At the r2SCAN+rVV10 on rev-vdW-DF2 geometries level, an ordered monolayer of the silanetriol C4H12O3Si (O-H* + R-Si(OH)3 → O-Si(OH)2R* + H2O, R = butyl) on hydroxylated α-Al₂O₃(11̄02) with terminal and bridging OH densities of 4.1 and 4.1 nm⁻² respectively (4.11 molecules per nm², 1 per cell) (remark: not checked against measurements; the silanes aren't cross-linked) shows a monolayer formation energy per molecule from the uncoated substrate and the vapor (negative values favorable) of -2.28 eV.
At the ωB97M-V//ωB97X-D3(BJ) level, the gas-phase dissociative ionization e⁻ + Ti(SiMe3)(OMe)3 → Ti(SiMe3)(OMe)2 + OCH3⁺ (rearranged) + 2 e⁻ (remark: not checked against measurements) shows a thermochemical onset at 0 K of 11.51 eV.
According to ωB97M-V/C-PCM//B3LYP-D4, the aqueous Si(OSiH₃)F₂-OSiH₃ + HF₂⁻ reaction (Si–O cleavage, SiO₂ cluster model) (2 further explicit waters, etchant at 1 mol/L, associative path) (remark: this method missed its lab check; the change with temperature is unreliable) has a log10 of the pseudo-first-order Eyring rate constant per bond in s⁻¹ at 80 °C and 1 mol/L etchant of 6.1.
According to r²SCAN, C at an interstitial site in monoclinic zirconia [#14] (net spin 0 μB at charge +4 and 1 μB at charge +3, in a metastable form at charge +3) (remark: one charge is never the lowest (negative U); the host also self-traps holes; such energies were too low in their lab check) has a vertical emission energy for radiative hole capture at charge state +3 of 0.37 eV and a vertical photoionisation energy for hole release from charge state +4 of 3.64 eV.
At the r²SCAN level, Sn on Al's site in InAl3As4 [P-43m] (an ordered alloy) shows a number of unpaired electrons in the +1 charge state of 0.0 and a number of unpaired electrons in the 0 charge state of 1.
At the LAK on r2SCAN geometries level, a Ga atom (bonded to 4 O at 1.82 to 1.88 Å) in amorphous Ga-Zn oxide (Ga:Zn = 1:2) (defect-free, quenched sample 6) (remark: such values missed their lab check; a learned potential made the glass) shows a ⁷¹Ga quadrupole coupling constant (C_Q) of -7.3 MHz.
At the HSE06 on r2SCAN geometries level, an extra Rh atom in amorphous GeSe (charge +2, Fermi level at mid-gap, mean over cells' lowest sites) (remark: not checked against measurements; a learned potential made the glass) shows a solution energy relative to a free Rh atom of -5.17 eV.
According to PBE0-D3(BJ) on r2SCAN+rVV10 geometries, the reaction Si-F + H2S → Si-SH + HF of one molecule with one Si-F bond in fluorosilicate glass (SiOF) with 7% F (modelled as Si36F8O68) (at one 1.58 Å bond picked for a low transition state and for a low product, with the attacked Si bonded to 1 F and 3 O, and the leaving F to 1 Si) (remark: not checked against measurements; the glass is a bond-switching model) has a pre-reactive complex energy relative to the separated reactants (free molecule and empty glass) of -0.42 eV.
At the HSE06 level, the complex formed by Ga at the Si position and O at an interstitial site in 4H-silicon carbide (in its lowest form at each charge) (remark: not checked against measurements) shows a formation energy relative to the unstrained crystal at -1.5% hydrostatic volume strain, charge +1, Fermi energy at the valence band edge of 311 meV, a formation energy relative to the unstrained crystal at +1.5% hydrostatic volume strain, charge +1, Fermi energy at the valence band edge of -303 meV, a change in defect formation energy at -2% biaxial strain in the (001) plane for charge state +1, with the Fermi level at the VBM of 638 meV, a change in defect formation energy at +2% biaxial strain in the (001) plane for charge state +1, with the Fermi level at the VBM of -499 meV, a change in defect formation energy at -1% strain under uniaxial stress along [100] for charge state +1, most favorable orientation, Fermi level at the VBM of 151 meV and a change in defect formation energy at +1% strain under uniaxial stress along [100] for charge state +1, most favorable orientation, Fermi level at the VBM of -100 meV.
According to r2SCAN+rVV10//rev-vdW-DF2, the surface reaction (CH₃)₂NNH₂_ads → CH₃N(CH₂)NH₂_ads + H_ads on Ru(0001) with 9.8 × 10¹⁴ cm⁻² of preadsorbed NH (1.02 nm² cell) (remark: the same calculation in rev-vdW-DF2 missed its lab check on clean surfaces' barriers; the layer rearranges into a higher form than its reference, and a lower one may exist; it binds differently on the clean surface) has a transition-state destabilization relative to the clean surface, both energies referenced to the gas (positive = less stable) of 1.62 eV.
According to LAK on r2SCAN geometries, an O atom (bonded to 1 In, 1 Ga and 1 Zn; 2.73 Å from the defect) at an O vacancy (charge +2; the missing O was bonded to 2 In and 2 Zn; nearest metals Zn at 2.1 Å, In at 2.2 Å, In at 2.4 Å, Zn at 3.1 Å and In at 3.8 Å) in a-In–Ga–Zn–O with cation ratio In:Ga:Zn = 3:1:1 (remark: such values missed their lab check; a learned potential made the glass; the sign means little, as η is near 1) has a ¹⁷O quadrupolar coupling constant C_Q of -2.45 MHz.
According to r2SCAN+rVV10 on rev-vdW-DF2 geometries, an ordered monolayer of the phosphonic acid C18H39O3P (R-PO(OH)2 → RPO3H* + ½ H2, R = octadecyl) on Ta-terminated (0001) face of θ-TaN (remark: not checked against measurements; the uncoated surface has a lower, rebuilt form; a small difference, which magnifies errors; at one density or more, a head's P has sunk onto the metal, so it's no plain phosphonate; at one density or more, a packing that reacted further is lower, so the layer may not last; at one density or more, a proton has passed between the heads, so the equation gives their average form) has a ΔE_rxn per additional molecule for a coverage change from 3.36 to 3.84 nm⁻² (exothermic if negative) of -7.5 eV and a ΔE_rxn per additional molecule for a coverage change from 3.84 to 4.48 nm⁻² (exothermic if negative) of -4.1 eV.
At the LAK on r2SCAN geometries level, a Zn atom (bonded to 4 O; to 5 O without the defect; 3.40 Å from the defect) at an O vacancy (charge 0; the missing O was bonded to 3 In; nearest metals In at 2.0 Å, In at 2.3 Å, In at 2.6 Å, Zn at 3.2 Å and Zn at 3.3 Å) in indium zinc oxide (amorphous, 1 In per 1 Zn) (remark: such values missed their lab check; a learned potential made the glass; it may ionize in a larger cell) shows an electric quadrupole interaction constant C_Q(⁶⁷Zn) of 42.9 MHz.
At the r²SCAN level, substitutional Sn on the Ta site in amorphous Ta₅₀N₃₂O₁₈ (mean over sites) (remark: not checked against measurements; a learned potential made the glass; some hops differ from the host atom's; sites were chosen for an easy hop of the host's atom) shows an E_bind to an adjacent Ta vacancy (> 0 for attraction) of 0.28 eV.
According to HSE06, the complex formed by N at the O position and W at the Hf position in ordered Hf₀.₅Zr₀.₅O₂ [#7] (polar orthorhombic phase, Hf and Zr in alternate (001) planes, charge -1, spin 1, on the O site with 2 Hf and 2 Zr at a mean 2.19 Å, about C1 symmetry, nucleus: Zr with 6 O at 2.07 to 2.27 Å and 1 N at 2.09 Å, 3.4 Å from the atom with the most spin) has a Voronoi spin population of the atom of 0.012 electrons, a local s-channel spin population (PAW-sphere projection) of 0.003 electrons and an atomic d spin population ρd (PAW sphere) of 0.009 electrons.
According to r²SCAN, diffusion of interstitial Ir in AlTi₂N [#194] (remark: not checked against measurements) has an activation energy for migration within the (001) plane of 0.34 eV, an Em (3D), upper bound of 9.35 eV and a formation energy of the highest transition state for Ir migration, referenced to bulk Ir of 0.95 eV.